| formula | system | functional | Bader charge of the reacting Al atom at the transition state [e] | Bader charge of the reacting F atom at the transition state [e] | Bader charge of the reacting Si atom at the transition state [e] | Bader charge of the reacting N atom at the transition state [e] |
|---|---|---|---|---|---|---|
| surface-fluorinated α-Al2O3(0001), 15.3 F nm⁻² | ligand transfer F* + Si(CH3)3(NMe2) → NMe2* + SiF(CH3)3, which hands NMe2 to a top Al atom (originally bonded to 3 O and 3 F), A = 1.37 nm² per surface cell | r2SCAN+rVV10 | 2.60 | -0.90 | 2.92 | -1.47 |